Zr2HfO6 [P-3m1, #164], under 7.5 GPa pressure; DFT-r2SCAN; hole effective mass (harmonic mean over directions) 0.715 m_0